Simulation summary

- P6₃mc phase of ZnO with 2.08% of its zinc atoms replaced by niobium (8.8×10²⁰ cm⁻³), periodic array of neutral dopants, at the undoped r2SCAN lattice, site symmetry m: r2SCAN (remark: not checked against measurements; another form is close in energy, and other methods may prefer it) mean stress-free linear lattice strain 0.345 %, relative change in lattice parameter c on relaxing the cell 0.060 %, relative linear expansion perpendicular to c expected on cell optimization 0.487 %, ratio of linear lattice strain to dopant concentration, ε/N 3.91 Å3, calculated E_g(strained) − E_g(unstrained) for the dopant-induced lattice strain alone -0.010 eV
- Nb-substituted SnO2 (P42/mnm, Sn-site dopant fraction x = 6.25%, N_Nb = 1.7×10²¹ cm⁻³), periodic array of neutral dopants, at the undoped r2SCAN lattice: r2SCAN (remark: not checked against measurements) mean stress-free linear lattice strain 0.065 %, relative change in lattice parameter c on relaxing the cell 0.253 %, relative linear expansion perpendicular to c expected on cell optimization -0.029 %, ratio of linear lattice strain to dopant concentration, ε/N 0.38 Å3, calculated E_g(strained) − E_g(unstrained) for the dopant-induced lattice strain alone -0.030 eV
- GaAs (F-43m) with C on 3.12% of the As sites (6.9×10²⁰ cm⁻³), periodic array of neutral dopants, at the undoped r2SCAN lattice: r2SCAN mean stress-free linear lattice strain -0.617 %, ratio of linear lattice strain to dopant concentration, ε/N -8.99 Å3
- bulk GaAs (F-43m) in which 3.12% of the arsenic sites are occupied by sulfur (impurity density 6.9×10²⁰ cm⁻³), periodic array of neutral dopants, at the undoped r2SCAN lattice: r2SCAN (remark: rough, as the carriers share unlike valleys) mean stress-free linear lattice strain 0.108 %, ratio of linear lattice strain to dopant concentration, ε/N 1.57 Å3
- beta-Ga2O3 (C2/m) containing 3.2×10²¹ sulfur atoms per cubic centimeter in place of 5.56% of its oxygen atoms, periodic array of neutral dopants, site beside 3 Ga (1 of them tetrahedral), at the undoped r2SCAN lattice: r2SCAN (remark: not checked against measurements) mean stress-free linear lattice strain 1.208 %, lattice strain along a if the cell were freed 0.371 %, lattice strain along b if the cell were freed 1.243 %, lattice strain normal to a and b if the cell were freed 2.009 %, ratio of linear lattice strain to dopant concentration, ε/N 3.81 Å3, calculated E_g(strained) − E_g(unstrained) for the dopant-induced lattice strain alone -0.291 eV
- ZnO (P63mc) with La on 6.25% of the Zn sites (2.6×10²¹ cm⁻³), periodic array of neutral dopants, at the undoped r2SCAN lattice: r2SCAN (remark: not checked against measurements) mean stress-free linear lattice strain 1.616 %, relative change in lattice parameter c on relaxing the cell 1.402 %, relative linear expansion perpendicular to c expected on cell optimization 1.722 %, ratio of linear lattice strain to dopant concentration, ε/N 6.11 Å3, calculated E_g(strained) − E_g(unstrained) for the dopant-induced lattice strain alone -0.068 eV
- SnO2 (P42/mnm) with H on 2.08% of the O sites (1.1×10²¹ cm⁻³), periodic array of neutral dopants, at the undoped r2SCAN lattice: r2SCAN (remark: not checked against measurements) mean stress-free linear lattice strain 0.254 %, relative change in lattice parameter c on relaxing the cell 0.344 %, relative linear expansion perpendicular to c expected on cell optimization 0.209 %, ratio of linear lattice strain to dopant concentration, ε/N 2.21 Å3, calculated E_g(strained) − E_g(unstrained) for the dopant-induced lattice strain alone -0.092 eV
- 3C-SiC:N (F-43m, 1.56% of C sites, [N] = 7.6×10²⁰ cm⁻³), periodic array of neutral dopants, at the undoped r2SCAN lattice: r2SCAN (remark: not checked against measurements) mean stress-free linear lattice strain -0.076 %, ratio of linear lattice strain to dopant concentration, ε/N -1.01 Å3, calculated E_g(strained) − E_g(unstrained) for the dopant-induced lattice strain alone -0.001 eV
- Nb-doped 2H-WS2 (P63/mmc, 12.5% of W sites substituted, 2.3×10²¹ cm⁻³), bulk layered crystal, periodic array of neutral dopants, at the undoped r2SCAN+rVV10 lattice: r²SCAN+rVV10 (remark: not checked against measurements) mean stress-free linear lattice strain 0.070 %, relative change in lattice parameter c on relaxing the cell -1.396 %, relative linear expansion perpendicular to c expected on cell optimization 0.804 %, ratio of linear lattice strain to dopant concentration, ε/N 0.31 Å3, calculated E_g(strained) − E_g(unstrained) for the dopant-induced lattice strain alone -0.083 eV
- Ge (Fd-3m) doped with 0.781 at.% substitutional C (3.4×10²⁰ cm⁻³), periodic array of neutral dopants, at the undoped r2SCAN lattice: r2SCAN mean stress-free linear lattice strain -0.288 %, ratio of linear lattice strain to dopant concentration, ε/N -8.42 Å3
- Si (Fd-3m) doped with 1.56 at.% substitutional Ge (7.7×10²⁰ cm⁻³), periodic array of neutral dopants, at the undoped r2SCAN lattice: r2SCAN mean stress-free linear lattice strain 0.059 %, ratio of linear lattice strain to dopant concentration, ε/N 0.76 Å3
- bulk InP (F-43m) in which 3.7% of the phosphorus sites are occupied by tellurium (impurity density 7.3×10²⁰ cm⁻³), periodic array of neutral dopants, at the undoped r2SCAN+rVV10 lattice: r2SCAN (remark: not checked against measurements; rough, as the carriers share unlike valleys) mean stress-free linear lattice strain 0.618 %, ratio of linear lattice strain to dopant concentration, ε/N 8.51 Å3, calculated E_g(strained) − E_g(unstrained) for the dopant-induced lattice strain alone -0.108 eV